Calculated properties

We ran PBEsol on a Mn dopant on a Ga site in zinc-blende GaSb in F-43m (-1 charge state with 5 unpaired e⁻) and found that its shortest Mn–Sb distance around Mn (×4) is 2.62 Å.